DFT results

When In12GaSn3 in P4/mmm is calculated with DFT (LDA) (remark: doubtful), the density of states within about 0.4 eV of the Fermi level is 0.503 states/eV per atom.
When an Ir dopant on a Zn site in ilmenite-type ZnGeO3 (1-in-8 replacement) is calculated with hybrid DFT (HSE06) (remark: doubtful), the calculated widest gap near the Fermi level is 2.305 eV.
We ran DFT (r2SCAN) on a neutral missing Au atom (14-fold site) in SrAu10Zn2 in P-1, No. 2 (relative to the pure elements, supercell of 26 atoms) and found that its formation energy is 0.43 eV.
When Ni3PtCu12 in Im-3m is calculated with BEEF-vdW (remark: doubtful: it includes the strain energy of another functional's geometry), the formation energy is 0.00 eV per atom.
We ran DFT (r2SCAN) on Co2Os2Ga in Cm, No. 8 and found that its density of states within about 0.4 eV of the Fermi level is 1.044 states/eV per atom and its energy of mixing from Os4Ga and Co4Ga in the I4/m structure is 94.95 meV/atom.
When a UAsS(001) slab in P4/nmm, No. 129 (7.9 Å thick layer) is calculated with DFT-PBEsol, the work function is 3.73 eV.
We ran PET-OMAD-S (machine-learned potential) on WMo3P6As2 in Cm and found that its volume is 15.0 Å³ per atom.
We ran WC on ordered Ga0.375Al0.625As0.75Sb0.25 in R3m, No. 160 (remark: doubtful: it includes the strain energy of another functional's geometry) and found that its formation energy is -0.31 eV per atom.